Simulation summary

crystal & space group & theory & remark & formation energy from the elements [eV atom⁻¹] \\
\hline
Sc4In3Se & Cmmm, orthorhombic & DFT-r2SCAN & - & -0.67 \\
Ta4ZnPbC2 & P-6m2 & mBEEF & doubtful: it includes the strain energy of another functional's geometry & -0.25 \\